First-principles data

At the VASP (PBEsol) level, GeO2 doped to 10^15.5 cm⁻³ with aluminum and grown at 700 °C in 10^−4 bar of hydrogen with the anion chemical potential a fraction 1 of the way from the anion-poor to the anion-rich limit (remark: hydrogen from H2 or its compound with the anion, whichever gives it the lower chemical potential) shows a Fermi energy at 300 K of 0.246 eV and a μ − μ_sat of -1.62 eV.
According to our DFT code (r²SCAN), ZnO containing 10^15 Li atoms/cm³, grown at 1050 °C and anion richness 1 (0 = anion-poor, 1 = anion-rich) has a Fermi energy at 300 K of 0.266 eV, an acceptor ionization energy of 0.234 eV, a log₁₀ of the solute saturation concentration in cm⁻³ of 20.90 and a μ − μ_sat of -2.19 eV.
At the DFT code (r²SCAN) level, a cubic GaN crystal with 10^16 magnesium atoms per cubic centimeter, grown at a temperature of 850 °C and an anion share of 0.8 shows a Fermi energy at 300 K of 0.239 eV and an acceptor ionization energy of 0.127 eV.
According to our DFT code (r²SCAN), AlN grown in a hydrogen ambient (10^−1 bar, 950 °C, anion share 0.8) with Mg at a doping level of 10^16.5 cm⁻³ and given a post-growth anneal at 800 °C (remark: hydrogen from H2 or its compound with the anion, whichever gives it the lower chemical potential) has a Fermi energy at 300 K of 0.265 eV.